Calculated properties

According to PBEsol, the (11-20) surface of CuGaS2 (P3m1) (3.7 Å film) has an electron affinity of 3.51 eV.
According to r²SCAN+rVV10, a neutral sulfur self-interstitial in Zn₃SSeTe (#156) (36-atom cell, chemical potentials of the pure elements) (remark: doubtful: it includes the strain energy of another functional's geometry) has a formation energy of 1.15 eV.
At the PBE level, the (100) surface of ScNbSi2 (Pmn21) (3.7 Å film) (remark: doubtful: the gap is so narrow that the bands may be crossed or inverted) shows a calculated band gap of 0.03 eV.
According to PET-OMat-S (machine-learned potential), the (110) surface plane of LuReNiAl intermetallic (#216) (6.7 Å thick film) has a surface energy of 1.33 J/m2.
According to PBE, a neutral potassium self-interstitial in rock salt KCl (#225) (32-atom cell, Cl-rich growth conditions) (remark: doubtful) has a formation energy of 6.53 eV.
According to r²SCAN, Tl3AsSe2S (Cm) has a shortest distance between two atoms of 2.241 Å.
At the PBE level, GeSb4Te4 (P-3m1) shows a lattice constant a of 4.332 Å and a lattice constant c of 17.64 Å.
According to r²SCAN, Ge₂BiSbTe₅(010) surface (#8) (6.1 Å thick film) has an electron affinity of 3.76 eV.